A neutral bromine vacancy defect (v_Br) in InSb2O4Br [P4/mmm, tetragonal] (pure-element reservoirs, 32-atom supercell) was studied in r²SCAN, where its defect formation energy equals 2.76 eV. Ti4Zr2Co5Rh [I4/mmm] was studied in MACE-MPA-0 (machine-learned potential), where its energy of formation equals -0.43 eV per atom. Within HSE, a cobalt-on-copper substitution (Co_Cu) in CuAu-ordered CuAlS2 (site fraction 1/16) is found to have a calculated widest gap near the Fermi level of 1.889 eV, a calculated gap between filled and empty levels of 1.889 eV, a net spin moment of the cell of 2 μB and a largest spin moment on one atom of 1.843 μB. Measurements on undoped CuAlS2 (chalcopyrite, I-42d) find a band gap of 3.49 eV. Within GGA-PBEsol, a neutral Zn vacancy in Pt2Cu5Zn [Pbam] (32-atom cell, from the pure elements) is found to have a defect formation energy of 2.27 eV. Within r²SCAN, GaPbIO6(11-20) [P312, trigonal] (t_film = 5.2 Å) is found to have a surface energy of 0.88 J/m². Within r2SCAN+rVV10, a neutral arsenic-on-sulfur antisite (As_S) in LaAsS [Pnma, orthorhombic] (cell size N_atoms = 48) is found to have a net spin moment of the cell of 1 μB and a largest spin moment on one atom of 0.435 μB. The (010) surface of ScZr5N6 [C2/m] (4.8 Å film) was studied in HSE (remark: doubtful: it includes the strain energy of another functional's geometry), where its surface energy equals 3.17 J/m². Ba2Al3GaSe8 [Pm] was studied in r²SCAN, where its mean distance from Ga to its 4 nearest neighbours equals 2.423 Å and its mean distance from Al to its 4 nearest neighbours equals 2.402 Å. Within r²SCAN, a neutral Sr interstitial in Ba3SrPt3 [R-3] (28-atom cell) is found to have a largest shift of a host atom of 0.380 Å. the Mg-Pd-Zn compound MgPd5Zn2 [I4/mmm, tetragonal] was studied in HSE, where its density of states within about 0.2 eV of the Fermi level equals 0.175 states/eV per atom. Within r²SCAN, the magnesium silver tin telluride MgAg2SnTe4 [I-4, tetragonal] is found to have a lattice constant a of 6.493 Å and a lattice constant c of 12.77 Å. ordered Hf0.25Zr0.75As0.125P0.875 [Fmm2, orthorhombic] (near configuration) was studied in r²SCAN (remark: doubtful: the reference from which the result counts may be unsound), where its interaction energy of the pair (negative for attraction) equals -0.021 eV. the manganese carbide Mn4C [Pm-3m, cubic] was studied in GGA-PBEsol (remark: doubtful), where its density of states within about 0.4 eV of the Fermi level equals 0.874 states/eV per atom and its spin polarisation near the Fermi level equals 44.70 %. Within HSE, a beryllium-on-silicon substitution (Be_Si) in quartz (SiO2) [P3221, trigonal] (site fraction 1/9) is found to have a substitution energy of 6.92 eV. The (110) facet of Mn-Fe compound Mn3Fe4 [C2/m, monoclinic] (t_film = 3.8 Å) was studied in PBEsol+DMFT, where its largest lasting moment of a d shell in the paramagnet equals 2.706 μB and its largest instantaneous moment of a d shell equals 3.119 μB. the Sc-Rh-Ni compound Sc4RhNi2 [R-3m, rhombohedral] was studied in DFT-LDA, where its density of states within about 0.2 eV of the Fermi level equals 0.629 states/eV per atom.